Simulation summary

r2SCAN gives Cs3 O10 P1 U2 (space group C2/c) a mean Bader charge (Cs) of 0.90 e, a mean Bader charge (U) of 3.02 e, a mean Bader charge (P) of 3.87 e and a mean Bader charge (O) of -1.26 e. HSE06 predicts that Mn1 S4 Si1 Tl2 (space group C2/c) has a calculated band gap of 2.92 eV. r2SCAN gives inverse perovskite Ca3SnN a log moment slope with log volume of 0.62 and a hydrostatic bulk modulus of 58.1 GPa. r2SCAN gives Mo2 Na1 O8 Pu1 (space group I-4) an elastic constant (C16) of 15.7 GPa. r2SCAN+rVV10 gives Au1 Ba1 Sc1 Se1 Te2 (space group Cmcm) a hole mass (along a) of 0.19 m_e, a hole mass (along b) of 0.71 m_e and a hole mass (along c) of 0.88 m_e. r2SCAN gives Cs1 H3 K1 Na1 (space group P2_1/m) a mean Bader charge (Cs) of 0.74 e, a mean Bader charge (K) of 0.79 e, a mean Bader charge (Na) of 0.83 e and a mean Bader charge (H) of -0.78 e. r2SCAN+rVV10 predicts that Cs1 Eu1 S4 Si1 (space group P2_12_12_1) has an electrons per atom (filled shells, S 3p) of 4.7 and a band centre from the valence band top (filled shells, S 3p) of -1.80 eV. HSE06 gives Mg2ZnBN3 (space group P63/mmc) a calculated least direct gap of 2.08 eV and a calculated band gap with spin-orbit coupling of 2.06 eV. r2SCAN gives In1 Mn2 Ni9 (space group P4/mmm) a mean Bader charge (Mn) of 0.68 e, a mean Bader charge (Ni) of -0.21 e and a mean Bader charge (In) of 0.53 e. r2SCAN predicts that Cu1 La2 Zn5 (space group Cmcm) has an electrons per atom (filled shells, Zn 3d) of 10 and a band centre from the Fermi level (filled shells, Zn 3d) of -7.32 eV. r2SCAN gives BaSrCeBiO6 (space group P-1) a calculated least direct gap with spin-orbit coupling of 0.80 eV. r2SCAN+rVV10 gives RbGeCl3 (space group P21/m) a mean electron effective mass of 1.80 m_e. r2SCAN+rVV10 gives Ge(NH2)2F2 (space group C2/m) a mean Bader charge (Ge) of 2.44 e, a mean Bader charge (N) of -1.36 e, a mean Bader charge (H) of 0.46 e and a mean Bader charge (F) of -0.78 e. r2SCAN predicts that HfRuSi2 (space group Immm) has a formation energy of -0.78 eV/atom. r2SCAN predicts that C1 Sc6 Se5 (space group C2/m) has a wavelength (dip in reflectance) of 540 nm and a reflectance (dip in reflectance) of 17 %. r2SCAN gives Ag1 Ca2 Zn6 (space group Fm-3m) (remark: elastically unstable) an elastic constant (C11) of 102 GPa, an elastic constant (C12) of 36.9 GPa and an elastic constant (C44) of -8.8 GPa. r2SCAN+rVV10 shifted to the HSE06 gap predicts that C14H16N4S2Si (space group P-1) has a refractive index at 589 nm (nearly perpendicular to the ac plane) of 1.77, a refractive index at 589 nm (at 33° from c) of 1.92 and a refractive index at 589 nm (at 28° from a) of 1.93. r2SCAN predicts that CaCo5Zn7 (space group Imm2) has an elastic constant (C44) of 18.3 GPa, an elastic constant (C55) of 31.5 GPa and an elastic constant (C66) of 37.9 GPa. r2SCAN gives Ca1 Cu1 Ge2 Rh1 (space group I-4m2) a colour CIELAB (L*) of 69, a colour CIELAB (a*) of 13, a colour CIELAB (b*) of 5 and a colour CIELAB (C*) of 14. r2SCAN+U+rVV10 predicts that Br5 Hg1 K1 Mn1 (space group C2/c) has a volume of 32.2 Å³/atom. r2SCAN gives Sc3PtGaAl2Ge2 (space group Amm2) an elastic constant (C11) of 210 GPa, an elastic constant (C12) of 73.1 GPa, an elastic constant (C13) of 76.2 GPa, an elastic constant (C22) of 188 GPa, an elastic constant (C23) of 66.0 GPa and an elastic constant (C33) of 179 GPa. r2SCAN gives FeAs4 (space group C2/c) a formation energy of -0.06 eV/atom. r2SCAN+rVV10 gives C14H18Cl2N2PdS2 (space group P2_1/c) a nearest neighbours (N–H) of 1.02 Å, a nearest neighbours (H–C) of 1.08 Å, a nearest neighbours (C–C) of 1.38 Å, a nearest neighbours (C–S) of 1.76 Å, a nearest neighbours (N–Pd) of 2.07 Å and a nearest neighbours (Pd–Cl) of 2.32 Å. r2SCAN+U predicts that Co1 Cr3 O16 P4 (space group Pm) has an electrons per atom (filled shells, O 2p) of 5.0 and a band centre from the valence band top (filled shells, O 2p) of -3.88 eV. r2SCAN predicts that Mg7 Zr1 (space group I4/mmm) has a volume of 22.3 Å³/atom. r2SCAN+U shifted to the HSE06 gap gives MnTaNbO6 (space group P21212) a refractive index at long wavelengths of 2.19, an electronic permittivity of 4.81, a refractive index at 589 nm of 2.27, a birefringence at long wavelengths of 0.069, a birefringence at 589 nm of 0.082 and a Abbe number of 21. r2SCAN gives In2 Sn5 (space group Immm) a states at the Fermi level per eV per atom of its element (In 5s) of 0.11, a states at the Fermi level per eV per atom of its element (In 5p) of 0.32, a states at the Fermi level per eV per atom of its element (Sn 5s) of 0.078 and a states at the Fermi level per eV per atom of its element (Sn 5p) of 0.41. r2SCAN + SOC gives C11H18N2Sn (space group P-1) a valence spin splitting of 0.00 meV, a valence spin splitting coefficient α of 0.00 eV Å, a conduction spin splitting of 0.00 meV and a conduction spin splitting coefficient α of 0.00 eV Å. r2SCAN predicts that Sc1 Tc2 U1 (space group P4/mmm) has a mean Bader charge (U) of 0.69 e, a mean Bader charge (Sc) of 1.48 e and a mean Bader charge (Tc) of -1.09 e. r2SCAN+U predicts that Ba1 F5 Mo1 (space group P2_12_12_1) has a mean Bader basin volume (Ba) of 23.4 Å³, a mean Bader basin volume (Mo) of 12.4 Å³ and a mean Bader basin volume (F) of 13.6 Å³. r2SCAN+rVV10 predicts that C4H8Cl2O2Sn (space group P2_1/c) has a formation energy of -0.50 eV/atom. GW (G0W0 from r2SCAN) predicts that Ag1 As1 F6 Se3 (space group C2/m) has a calculated band gap of 3.53 eV.